Simulation summary

[HSE06 on r2SCAN geometries] low-density a-InGaZnO4 (ρ = 5.53 g/cm³), O atom (bonded to 1 Ga and 2 Zn at 1.82 to 1.91 Å), sample 2, generated by quenching, no defect introduced (remark: such values missed their lab check; a learned potential made the glass): ¹⁷O quadrupolar coupling constant C_Q = 5.52 MHz